According to DFT (r2SCAN), Pt$_2$Sm$_5$Sb(112) surface (No. 140) has a workfunction of 2.81 eV.
According to DFT (r2SCAN), CoSc$_2$Si$_2$(20-1) surface (No. 12) has a workfunction of 3.21 eV.